Task: estimate the PET-OMAD-S (machine-learned potential) result for TiSiC2 (space group P63mc).
Answer: C44 52.64 GPa

Task: estimate the MACE-MPA-0+D3(BJ) (machine-learned potential) result for ZrGeO4 (space group P-421m).
Answer: C44 94.81 GPa, Hill-averaged Poisson ratio 0.291, polycrystalline P-wave velocity 7.477 km s⁻¹, polycrystalline shear wave velocity 4.060 km s⁻¹ and θD^el 601.3 K

Q: What does DFT (PBEsol) give for B2 MgAu (space group Pm-3m)?
A: The C44 is 58.63 GPa.

Q: What does SevenNet-l3i5 (machine-learned potential) give for Ag2TaNbO6 (space group R-3)?
A: The C44 is 59.30 GPa.